Calculated properties

[transition-state theory on ωB97M-V//r2SCAN+rVV10] β-ZrF₄(100) with one extra ZrF₄ unit, ligand transfer F* + SiCl4 → Cl* + SiFCl3, which hands Cl to the added Zr atom (originally bonded to 6 F; already with 2 Cl in place of as many F), 1.54 nm² cell (remark: r2SCAN+rVV10 missed its lab check on barriers; the products lie above the transition state): log10 of the rate in s⁻¹ at which a free site reacts over the barrier with the gas at 1 Torr, 150 °C = -2.4, log10 of the rate in s⁻¹ at which a free site reacts over the barrier with the gas at 1 Torr, 250 °C = -1.9, log10 of the rate in s⁻¹ at which a free site reacts over the barrier with the gas at 1 Torr, 350 °C = -1.6, log10 of the surface reaction rate constant in s⁻¹ at 150 °C, from the adsorbed state = 2.1, log10 of the surface reaction rate constant in s⁻¹ at 250 °C, from the adsorbed state = 3.9, log10 of the surface reaction rate constant in s⁻¹ at 350 °C, from the adsorbed state = 5.1
[r²SCAN] TiAl (P4/mmm), cleavage on the (101) plane, L10 structure, cut between atomic planes 1.42 Å apart, with Ti and Al outermost on both sides (remark: r2SCAN probably overstates the clean faces' magnetism): cleavage stress σ at an opening of 1.05 Å (unrelaxed) = 21.1 GPa, cleavage stress σ at an opening of 1.4 Å (unrelaxed) = 16.4 GPa, cleavage stress σ at an opening of 1.9 Å (unrelaxed) = 10.9 GPa, cleavage stress σ at an opening of 2.6 Å (unrelaxed) = 4.87 GPa, cleavage stress σ at an opening of 3.6 Å (unrelaxed) = 1.35 GPa
[PBEsol] (2×1)-reconstructed Si(100) surface with each dimer atom capped by a single H, band of the Si-H stretch of SiH bonded to three Si (the 3rd highest in wavenumber of 3 such; one mode per cell) at the reacting site after the step Si-H* + Ir(acac)3 → Si-Ir(acac)2* + Hacac, 1.2 nm² cell (remark: the product may have lower forms): average length of the stretching bonds = 1.510 Å
[DD-r2SCAN] wurtzite aluminium nitride (P6₃mc), scandium-for-aluminum substitution adjacent to the hydrogen interstitial, net spin 0 μB at charge +1 and 1 μB at charge 0, in a metastable form at charge 0 (remark: one charge is never the lowest (negative U); such values missed their lab check): ΔE_rel at q = +1, initial geometry q = 0 = 1.21 eV, Huang–Rhys factor in charge state +1, starting from the geometry of charge state 0 = 21, ħω_eff, charge state q = +1, along the +1/0 configuration coordinate = 53 meV, ΔE_rel at q = 0, initial geometry q = +1 = 0.97 eV, Huang–Rhys factor in charge state 0, starting from the geometry of charge state +1 = 17, ħω_eff, charge state q = 0, along the +1/0 configuration coordinate = 51 meV
[LAK on r2SCAN geometries] amorphous In-Ga-Zn-O (In:Ga:Zn = 1:2:1), O atom (bonded to 1 In, 2 Ga and 1 Zn; 3.22 Å from the defect) at an O vacancy holding one H (charge +1; as H on metal; the missing O was bonded to 1 In and 2 Ga; nearest metals Ga at 1.7 Å, In at 2.7 Å, Ga at 2.9 Å, Ga at 3.0 Å and Zn at 3.1 Å) (remark: such values missed their lab check; a learned potential made the glass): C_Q(¹⁷O) = 1.54 MHz
[r2SCAN molecular dynamics] bare bixbyite In2O3(111), recoil ejection of In from the surface, kick 25° from the outward normal at a random open azimuth to the In atom, which has 5 In-O bonds to the surface and lies 0.87 Å below the highest atom, 1.78 nm² cell at 0 K, one trajectory after a recoil of 17.47 eV: In kinetic energy perpendicular to the surface at 88.96 fs = 5.39 eV, In kinetic energy perpendicular to the surface at 108.15 fs = 4.35 eV, In kinetic energy perpendicular to the surface at 125.82 fs = 3.62 eV, In kinetic energy perpendicular to the surface at 146.82 fs = 3.04 eV, In kinetic energy perpendicular to the surface at 170.82 fs = 2.68 eV
[HSE06 ΔSCF on r2SCAN+rVV10 geometries] clean 4H-SiC(112̄0) surface, surface C atom (bonded to 3 Si, and to P of the adsorbate; level with the adsorbate-free surface's top heavy atom) beside reacted PH3 (split into PH2 (on C) and H (on Si)), coverage 0.93 per nm² (remark: its lab check passed, but had no case like this; other products may be lower): C 1s BE (vs. E_vac of the adsorbate-free surface, one-point calibration to experiment) = 289.24 eV, C 1s chemical shift referenced to the substrate's own C 1s line = 1.34 eV
[r²SCAN] HfO₂:La (6.25 cat%) in the monoclinic P21/c phase with compensating V_O on 1.56% of sites, clamped to the polar phase's (111) plane at +1% biaxial strain, in its own lowest orientation, one quasi-random Hf30La2O63 cell (remark: not checked against measurements): total energy relative to the ferroelectric orthorhombic (Pca2_1) film = 30.1 meV per formula unit
[PBEsol + Landauer transport] phosphorus substituted for silicon at the (101) twin boundary in MnP-structured NiSi, 0.99 solute atoms per nm² (remark: the same calculation in r2SCAN missed its lab check on pure metals' clean boundaries; a lower structure may exist; may not be converged): excess specific resistance relative to the clean boundary = -0.030 fΩ m², areal resistance = 1.58 fΩ m², mean electron reflectance = 50.0 %, ballistic Landauer conductance per unit area = 0.3163 ×10¹⁵ S/m²
[harmonic transition-state theory on RPBE//rev-vdW-DF2] reaction SiH₃Cl* → SiH₂Cl* + H* on Ru/Si-terminated CsCl-type RuSi(110) with 3.1 PF₃ per nm² preadsorbed, 0.97 nm² cell: log10(k_rev/s⁻¹) at 300 °C, per site at unit coverages = 9.8, log10 of the unblocked reaction probability per gas-surface encounter at 300 °C (no blocking by the layer) = -3.2
[r2SCAN+rVV10] a-SiO₂ with free OH at 1.4 per nm², top Si atom (originally bonded to 4 O) carrying 3 HCOO (the surface has 3 H on its O atoms), 1.45 nm² cell (remark: a state is an ion pair, not a neutral adsorbed molecule; a state may be metastable; another Si also takes a fifth neighbour, which the equation doesn't show; one patch of a glass that a learned potential made; the site is in a strained three-membered ring; the surface is metastable, as it has a lower form): outward movement of the Si atom = 1.14 Å, remaining surface coordination of the Si atom, ligands excluded = 0
[PBEsol ΔSCF on r2SCAN geometries] zinc-blende InP (F-43m), P on In's site next to P on In's site, charge 0, atom: P with 4 P at 2.25 to 2.82 Å, part of the defect (remark: such values missed their lab check, which had only other elements; one k-point can split like atoms by about 0.3 eV): P 2p core-level shift (CLS) referenced to the ideal bulk crystal = 1.63 eV
[a mean-field microkinetic model on optB88-vdW//rev-vdW-DF2 (worse than guessing on published processes)] thermal ALD of Mo₅Si₃ on Si-terminated Mo₅Si₃(110) using MoO₂Cl₂ and then SiH₄, doses: 10 Pa for 2 s then 100 Pa for 10 s, with 5 s purges (remark: this model missed its lab check; some by-products' volatility is assumed; saturation is unsure, as dense layers rebuild the surface; no growth of Mo5Si3, with solid SiO2 favoured; that may be false, as this functional puts deposition too far uphill): net Mo GPC at 400 °C = 0.00 atoms/nm², net Si GPC at 400 °C = 0.00 atoms/nm²
[r²SCAN] diamond-cubic germanium (Fd3̄m), bismuth at a substitutional site adjacent to carbon at a substitutional site, at the measured lattice, charge +1, C3v symmetry, local vibrational mode: the highest of 2, 2-fold degenerate: fractional contribution of the defect's carbon atom to the kinetic energy of the mode = 0.94, squared amplitude of the normalized mass-weighted eigenvector on a Ge atom 2.09 Å from the defect C, largest of 3 such values = 0.02, kinetic energy fraction of the mode localized on the 2nd largest contributor of the 3 Ge neighbors at 2.09 Å from the defect C = 0.02, mode KE fraction on one Ge at 2.09 Å from defect C (3rd highest of 3 values) = 0.02
[ωB97M-V//ωB97X-D3(BJ)] gas-phase protolysis Ru(CH2CHCH2)2(cod) + N2H4 → Ru(CH2CHCH2)(NH2NH)(cod) + CH3CHCH2, cod: 1,5-cyclooctadiene (remark: this method missed its lab check on activation energies; a far lower saddle may exist): 298 K activation enthalpy for the singlet channel measured from the separated-reactant asymptote = 99.5 kJ/mol
[r2SCAN on PBEsol geometries] amorphous Ir35Ta65, melt-quenched (remark: not fully relaxed; a learned potential made the glass): approximate Ir share of the PDOS at EF = 28 %, approximate Ta share of the PDOS at EF = 72 %
[HSE06] substitutional carbon on the silicon site in the vicinity of the polar-face 4H-SiC/SiO₂ interface, 5.2 Å into the amorphous SiO2 from interface 2, the C face, (000-1), of 4H-SiC against SiO2, at a site bonded to 4 O (remark: one site in one model; shallow levels aren't counted): stable net charge throughout the forbidden gap of the 4H polytype of SiC = 0.00 e
[transition-state theory on r2SCAN+rVV10] clean (110) surface of W, reaction NH3 → NH2* + H* (dissociative adsorption), 1.13 nm² cell (remark: this method missed its lab check on barriers): log10 of the surface reaction rate constant in s⁻¹, starting from the adsorbed state, at 100 °C = 2.8, log10 of the surface reaction rate constant in s⁻¹, starting from the adsorbed state, at 200 °C = 4.7, log10 of the surface reaction rate constant in s⁻¹, starting from the adsorbed state, at 300 °C = 6.0, log10 of the surface reaction rate constant in s⁻¹, starting from the adsorbed state, at 400 °C = 6.9
[LAK on r2SCAN geometries] amorphous Ga-Zn-O with Ga:Zn = 1:2, O atom (bonded to 3 Zn; 2.80 Å from the defect) at interstitial H (charge -1; as a hydroxyl; nearest metals Zn at 2.4 Å, Zn at 2.5 Å, Ga at 2.6 Å, Zn at 2.7 Å and Ga at 3.2 Å) (remark: such values missed their lab check; a learned potential made the glass; the structure isn't a minimum in HSE06; metals trap two of the electrons, and in HSE06 such forms are almost never as stable as charge +1; includes a lasting rearrangement of the glass): C_Q(¹⁷O) = 3.93 MHz
[G0W0@ωB97X-D3(BJ)//ωB97X-D3(BJ)] gaseous Al(Me-amd), name: (N,N'-dimethylacetamidinato)aluminium: vertical ionization energy from occupied level 1 (counted from the HOMO, degenerate levels as one) = 7.0 eV
[HISS] rutile TiO2 (P42/mnm), Pd on Ti's site, net spin 0 μB at charge 0 and 1 μB at charge -1 (remark: depends on the cell's size; this method missed its lab check): (-/0) defect level above the top of the valence band = 2.21 eV, (-/0) defect level below the bottom of the conduction band = 1.95 eV
[RPBE//r2SCAN+rVV10] monoclinic WO₃ with 1.8 S-for-O substitutions per nm² on its originally clean (001) facet, 1.08 nm² cell: ΔE_vac vs. the unmodified surface (referenced to the potential deep in the slab) = -0.37 eV
[HSE06] a Si vacancy near the interface of SiO2 on relaxed Si0.75Ge0.25(001), 1.2 Å into the Si0.75Ge0.25 from interface 1, at a site bonded to 1 Ge + 1 O + 2 Si (remark: one site in one model; shallow levels aren't counted; includes a wider rearrangement of the stack; the carrier is trapped on other atoms nearby; its rebonding leaves an atom further out short of a bond): equilibrium trap charge state with the Fermi level at Ev of Si₀.₇₅Ge₀.₂₅ = 1 e, thermodynamically stable charge state at EF = E_CBM in Si₀.₇₅Ge₀.₂₅ = -2 e
[r2SCAN on r2SCAN+rVV10 geometries] (0001) surface of ruthenium with every fcc hollow occupied by one hydrogen atom, C atom (in a molecule with no bond to the surface; bonded to 3 H and O; 7.3 Å above the adsorbate-free surface's top heavy atom) of intact adsorbed Hf(OMe)4, coverage 0.99 per nm²: C Bader charge (ground state) = 0.63 e